Pt3 Se5 Te1 [P3m1], Cl$_{\mathrm{Se}}$ center (site 4 of 5), 20% Cl substitution by r²SCAN+D3(BJ) => lattice constant a 3.795 Å, lattice constant c 15.50 Å, mean distance from the doped site to its 3 nearest neighbours 2.619 Å, change in volume per atom 0.231 %